Calculated properties

We ran PBE on B5P2As2Sb in I-4m2 and found that its hole mass (harmonic mean over directions) is 0.263 m_e.
When SnSi$_{3}$O$_{8}$ in Cmmm, #65 (+3.38% [010]/[001] shear strain) is calculated with PBEsol, the hole mass (harmonic mean over directions) is 1.333 m_e, the energy relative to the unstrained cell is 3.893 meV/atom and the shear stress is 4.150 GPa.
We ran PBE on Mg4ZrN4 in P-43m (+1.5% biaxial strain in the (001) plane) and found that its hole mass (harmonic mean over directions) is 1.253 m_e, its energy relative to the unstrained cell is 4.538 meV/atom and its mean in-plane stress, positive in tension is 3.652 GPa.
We ran PBE on gallium sesquisulfide in Cc, #9 (cell parameters taken from Ga$_{2}$Se$_{3}$) (remark: doubtful) and found that its hole mass (harmonic mean over directions) is 0.977 m_e.
When V$_{2}$LaLiO$_{7}$ in I-4m2, #119 is calculated with r2SCAN (remark: doubtful: the result may have an error that comes from the set-up or the analysis), the hole mass (harmonic mean over directions) is 1.343 m_e.
When Hf$_{2}$SrBaO$_{6}$ in P4/mmm, #123 (+3.6% [110]/[001] shear strain) is calculated with rev-vdW-DF2, the hole mass (harmonic mean over directions) is 1.185 m_e.
We ran PBE on MoWO$_{6}$ in P2$_{1}$, #4 (+2% axial strain in the [100] direction) (remark: doubtful) and found that its hole mass (harmonic mean over directions) is 1.928 m_e.
When GeSi$_{2}$O$_{6}$ in C222, #21 is calculated with PBEsol (remark: doubtful), the hole mass (harmonic mean over directions) is 3.014 m_e.
We ran r2SCAN on WPb$_{3}$O$_{5}$BrCl in Cmcm, #63 (ε$_{biax}$ = -3% in the (010) plane) and found that its hole mass (harmonic mean over directions) is 0.762 m_e and its mean in-plane stress, positive in tension is -2.942 GPa.
When Hf$_{2}$PbBaO$_{6}$ in Pmm2, #25 is calculated with r2SCAN+rVV10 (remark: doubtful), the hole mass (harmonic mean over directions) is 1.584 m_e.
We ran LDA on Al8P3As5 in Pm (-3.6% uniaxial strain along [001]) and found that its hole mass (harmonic mean over directions) is 0.276 m_e, its energy relative to the unstrained cell is 12.07 meV/atom and its uniaxial stress, positive in tension is -4.984 GPa.
We ran PBEsol+U on Ti$_{2}$ZrHfS$_{8}$ in Pm, #6 (remark: doubtful) and found that its hole mass (harmonic mean over directions) is 0.748 m_e.
When magnesia (biaxially strained by +2.4% in the (001) plane, cell otherwise fixed) is calculated with PBEsol, the hole mass (harmonic mean over directions) is 0.826 m_e, the energy relative to the unstrained cell is 11.44 meV/atom and the mean in-plane stress, positive in tension is 8.045 GPa.
When GaInScN$_{3}$ in P3m1, #156 (ε$_{biax}$ = -2.4% in the (10-10) plane) is calculated with SCAN (remark: doubtful: the cell isn't fully relaxed), the hole mass (harmonic mean over directions) is 0.665 m_e, the energy relative to the unstrained cell is 17.77 meV/atom and the mean in-plane stress, positive in tension is -10.69 GPa.
When PdNa$_{2}$C$_{2}$ in P-3m1, #164 is calculated with GLLB-SC (remark: doubtful), the hole mass (harmonic mean over directions) is 0.821 m_e.
When CsCl-type CsBr in Pm-3m (at 2 GPa) is calculated with LDA (remark: doubtful), the hole mass (harmonic mean over directions) is 0.931 m_e.
When Mo$_{3}$WTe$_{8}$ in Pmm2, #25 is calculated with LDA (remark: doubtful), the hole mass (harmonic mean over directions) is 1.518 m_e.
We ran LDA on MoSSe in P-6m2, #187 (+3% strain along [11-20], no Poisson relaxation) and found that its hole mass (harmonic mean over directions) is 0.752 m_e.
When GeSi$_{2}$N$_{4}$ in P2$_{1}$/m, #11 (+2% strain along [010], no Poisson relaxation) is calculated with GFN1-xTB (tight binding), the hole mass (harmonic mean over directions) is 2.094 m_e, the energy relative to the unstrained cell is 4.916 meV/atom and the uniaxial stress, positive in tension is 6.556 GPa.
We ran PBEsol on orthorhombic tridymite (SiO2) in C2221 (+2% biaxial strain in the (001) plane, other dimensions held) (remark: doubtful) and found that its hole mass (harmonic mean over directions) is 2.696 m_e.
We ran TASK on antifluorite dilithium telluride (2 GPa) and found that its hole mass (harmonic mean over directions) is 0.545 m_e.
We ran vdW-DF-cx on hafnium germanate in P4/nbm, #125 (remark: doubtful) and found that its hole mass (harmonic mean over directions) is 3.008 m_e.
When SrCa3Zn2N4 in Amm2 is calculated with PBEsol (remark: doubtful), the hole mass (harmonic mean over directions) is 0.773 m_e.
When YAlN2 in P4/mmm is calculated with PBEsol, the hole mass (harmonic mean over directions) is 0.229 m_e.
We ran PBEsol+D3(BJ) on Ga$_{5}$PAs$_{4}$ in Cm, #8 and found that its hole mass (harmonic mean over directions) is 0.110 m_e.
We ran PBE on orthorhombic perovskite sodium trifluorozincate (ε$_{biax}$ = +1.5% in the (001) plane) (remark: doubtful) and found that its hole mass (harmonic mean over directions) is 1.608 m_e.
When LaYAl2O6 in P4/mmm (+0.75% shear strain between [110] and [001]) is calculated with r2SCAN, the hole mass (harmonic mean over directions) is 0.833 m_e, the energy relative to the unstrained cell is 0.304 meV/atom and the shear stress is 1.227 GPa.
When ZrTiO4 in Cm (+1.6% uniaxial strain along [010]) is calculated with LDA (remark: doubtful), the hole mass (harmonic mean over directions) is 6.329 m_e.
We ran LDA on MgPbSSe in P3m1, #156 and found that its hole mass (harmonic mean over directions) is 0.270 m_e.
We ran PBE+D3 on ZnMgPF in P-6m2, #187 (remark: doubtful) and found that its hole mass (harmonic mean over directions) is 0.267 m_e.
We ran r2SCAN on GaInN$_{2}$ in P3m1, #156 (+1.5% axial strain in the [1-100] direction) and found that its hole mass (harmonic mean over directions) is 0.237 m_e, its energy relative to the unstrained cell is 1.845 meV/atom and its uniaxial stress, positive in tension is 3.045 GPa.
We ran WC on a sheet of GaTe and found that its hole mass (harmonic mean over directions) is 1.728 m_e.